First-principles data

Calculations on hexagonal Cd$_2$MnS$_3$ (#186) (biaxially strained by +3% in the (11-20) plane) with PBE0 (remark: not the ground state) yield a net magnetization of 0.8 μ_B/atom.
Calculations on trigonal Cu$_3$Te$_2$ (#164) with DFT-LDA yield a lowest zone-center optical phonon frequency (negative if imaginary) of 78.78 cm^-1.
Calculations on Ni3Sb (Pm-3m) with HSE yield a lowest zone-center optical phonon frequency (negative if imaginary) of 151.3 cm^-1.
With r²SCAN, we obtain for hexagonal CdTi$_4$SnC$_2$ (#187) an electron-phonon resistivity at 300 K of 17 micro-ohm cm.
Calculations on cubic Sr$_2$RuInO$_6$ (#225) (using the Sr$_2$RuAlO$_6$ cell parameters) with r²SCAN yield a net magnetization of 0.3 μ_B/atom.
With DFT-LDA, we obtain for WC-type VN a DOS within ~0.4 eV of E$_F$ of 0.239 states/eV per atom.
Calculations on Gd2BiO2 (I4/mmm) (+1% uniaxial strain along [001], other dimensions held) with PBEsol+SOC yield a net magnetization of 2.8 μ_B/atom.
With GGA-PBEsol, we obtain for hexagonal BaNi (#194) (using the BaPt cell parameters) a maximum atom-resolved spin moment of 0.000 μ_B.